unsupported (111) nanosheet of 5 cation layers taken from the cubic P-43m polymorph of HfO2, at -4.5% biaxial strain, bare, held to its symmetry; one-shot HSE06 on r2SCAN+rVV10 orbitals and geometries (remark: this method missed its lab check; keeps its phase only while its symmetry is held; the k-mesh can miss a band edge); bulk-referenced IP on the positive side of the polarization: 8.64 eV; IP (bulk VBM, P⁻ surface): 8.26 eV
a free-standing (001) film of 6 cation layers cut from polar orthorhombic (Pca21) Hf0.5Zr0.5O2, polar axis c, Hf and Zr in alternate planes, at +3% biaxial strain, with 1 × (OH⁻ added on the positive face and H⁺ added on the negative face) per 28 Å² cell; r2SCAN+rVV10 (remark: the same calculation in HSE06 missed its lab check; sensitive to the arrangement of H; the k-mesh can miss a band edge); bulk-referenced IP on the positive side of the polarization: 6.92 eV; IP (bulk VBM, P⁻ surface): 6.21 eV
freestanding (101)-oriented ZrO2 thin film 8 cation layers thick, cut from the ferroelectric orthorhombic Pca2_1 phase, polar axis [001], (1×2) surface cell of 74 Å² with 1 × (OH⁻ adsorbed on the P+ surface, H⁺ on the P− surface); r2SCAN+rVV10 (remark: not checked against measurements; sensitive to the arrangement of H; the k-mesh can miss a band edge); ionisation potential at the positive polar surface: 5.43 eV; IP on the negative side of the polarization: 6.26 eV; electron affinity (positive polarization face): 2.24 eV; EA (negative polar face): 3.07 eV; calculated band gap Eg (counting any surface states): 3.19 eV